crystal; symmetry; functional; ΔEf [eV/atom]
ZrVSn; I4/mmm; MS1; -0.41